The (106) surface of BaMg2Sn2 (P4/nmm) (ending in Mg3Sn over MgSn3) was studied in r2SCAN meta-GGA, where its vacuum work function equals 3.70 eV.

Fe on Mg's site in MgZnO2 (Pmc21) was studied in r2SCAN with HSE06 band edges, where its emission linewidth at room temperature for hole capture by the 0 charge state equals 0.61 eV.

Within r2SCAN with HSE06 band edges, a Tb atom occupying a Cd lattice site (Tb_Cd) in monoclinic CdBiS₂Br (C2/m, no. 12) (crystallographic site 2c, frac. coords. [0, 0, 0.5]) (remark: further charges may be stable; 4f levels left out) is found to have a (1+/0) defect level above the top of the valence band of 2.57 eV and a (1+/0) defect level below the bottom of the conduction band of 0.01 eV.

Within DD-RSH-CAM, a S atom occupying an O lattice site (S_O) in monoclinic vanadium(V) oxide (V₂O₅) (C2/m, no. 12) (Wyckoff position 4i (0.15, 0, 0.48)) (remark: further charges may be stable) is found to have a (4+/0) defect level above the top of the valence band of 3.04 eV and a (4+/0) defect level below the bottom of the conduction band of 1.27 eV.